In2TeS4 in I4/m, (100) surface, 7.3 Å film by PBEsol -> calculated lowest direct bandgap 1.749 eV
PtSbAs(001) surface in P213, 12.4 Å film by HSE06 -> calculated lowest direct bandgap 0.311 eV
Cd2SnGeAs4 in I-4 by r²SCAN (remark: doubtful: the gap is so narrow that the bands may be crossed or inverted) -> calculated lowest direct bandgap 0.021 eV
Cd4HgS3Te2 in Cm, (010) surface, 4.3 Å film by r2SCAN+D4 -> calculated lowest direct bandgap 2.292 eV
MgBe2Se3(010) surface in Cc, 17.3 Å film by HSEsol -> calculated lowest direct bandgap 3.610 eV
RbLiBr2 in P4/nmm by PBEsol -> calculated lowest direct bandgap 4.256 eV
Rb2MgZn2Se4 in C2/m by PBEsol -> calculated lowest direct bandgap 1.952 eV
Li2BrI(010) surface in Cm, 10.8 Å film by HISS -> calculated lowest direct bandgap 5.874 eV
KPtO6I in P312 by PBEsol -> calculated lowest direct bandgap 2.132 eV
Y2CI2 in P-3m1, sheet, 3 layers by HSE06+D3 -> calculated lowest direct bandgap 1.605 eV
BeCd2SeTe2 in Imm2, (100) surface, 8.4 Å film by HSE06 -> calculated lowest direct bandgap 2.248 eV
Cd2SeTe in Cm by HISS -> calculated lowest direct bandgap 1.661 eV
SrAlSiH(11-20) surface in P3m1, 8.4 Å film by HSE06 -> calculated lowest direct bandgap 1.345 eV
CdSnGe2O6 in C2/c by HSE12s -> calculated lowest direct bandgap 2.164 eV
BaZnO2(010) surface in Pna21, 11.0 Å film by PBEsol -> calculated lowest direct bandgap 2.235 eV
AgGaOS(001) surface in P21/c, 14.6 Å film by LDA -> calculated lowest direct bandgap 1.303 eV
Na5BrI4 in I4/mmm, (100) surface, 9.0 Å film by HSE06 -> calculated lowest direct bandgap 4.152 eV
SrLaAuSTe2 in Cmcm, (010) surface, 21.6 Å film by HISS+SOC -> calculated lowest direct bandgap 1.413 eV
Li6UO6(10-11) surface in R-3m, 15.5 Å film by TASK -> calculated lowest direct bandgap 2.659 eV
BaCaS2(11-20) surface in P63/mmc, 8.3 Å film by LDA -> calculated lowest direct bandgap 2.457 eV
MoSeTe in P63mc, isolated sheet, 1 layer by r2SCAN+D3(BJ) -> calculated lowest direct bandgap 1.387 eV
CoPS in P21/c by r2SCAN+rVV10 -> calculated lowest direct bandgap 1.032 eV
BaThSb2(11-20) surface in R-3m, 4.6 Å film by HSE06 -> calculated lowest direct bandgap 1.714 eV
CsHSe in P21/m by N12-SX -> calculated lowest direct bandgap 3.639 eV, hole eff. mass (directional harmonic avg.) 1.052 mₑ